Calculated properties

r²SCAN predicts that Zr₅Ru₆Sb (Immm) has a total DOS at the Fermi energy calculated with SOC of 0.43 per eV per atom.
r²SCAN gives WNiRh₂ (Pmmn) a total DOS at the Fermi energy calculated with SOC of 0.68 per eV per atom and a cohesive energy with SOC of 5.89 eV/atom.
r²SCAN predicts that VMnRuIr (F-43m) has a total DOS at the Fermi energy calculated with SOC of 0.28 per eV per atom and a cohesive energy with SOC of 5.50 eV/atom.
r²SCAN gives HfZrSi (Fmmm) a total DOS at the Fermi energy calculated with SOC of 0.43 per eV per atom and a cohesive energy with SOC of 6.22 eV/atom.
r²SCAN gives Ag₃PtF₈ (C222) a total DOS at the Fermi energy calculated with SOC of 0.46 per eV per atom.
r²SCAN+rVV10 predicts that Rb₂Cd₃SnP₄ (Cm) has a total DOS at the Fermi energy calculated with SOC of 0.04 per eV per atom.
r²SCAN predicts that Hf4NiCuSb2 (Pm) has a total DOS at the Fermi energy calculated with SOC of 0.63 per eV per atom.
r²SCAN gives Hf₃FeGa₃Ge₂ (P-62m) a total DOS at the Fermi energy calculated with SOC of 0.52 per eV per atom.
r²SCAN predicts that Cr2MnIr9 (P-1) has a total DOS at the Fermi energy calculated with SOC of 0.77 per eV per atom and a cohesive energy with SOC of 5.80 eV/atom.
r²SCAN+rVV10 predicts that VTe₂ (P-6m2) has a total DOS at the Fermi energy calculated with SOC of 0.19 per eV per atom.
r²SCAN predicts that CoPt₂Sn₄ (R-3m) has a total DOS at the Fermi energy calculated with SOC of 0.33 per eV per atom.
r²SCAN predicts that Sc₃Pt₃Al₈ (C2/m) has a total DOS at the Fermi energy calculated with SOC of 0.34 per eV per atom and a cohesive energy with SOC of 4.88 eV/atom.
r²SCAN predicts that Ta₃Ru₄Cu (Pmmm) has a total DOS at the Fermi energy calculated with SOC of 0.27 per eV per atom and a cohesive energy with SOC of 6.72 eV/atom.
r²SCAN gives Ba₃Au₄In₄ (I-43m) a total DOS at the Fermi energy calculated with SOC of 0.78 per eV per atom.
r²SCAN gives MgPd₂Sn (P4/mmm) a total DOS at the Fermi energy calculated with SOC of 0.32 per eV per atom.
r²SCAN predicts that HfMnGa₅ (P4/mmm) has a total DOS at the Fermi energy calculated with SOC of 0.27 per eV per atom.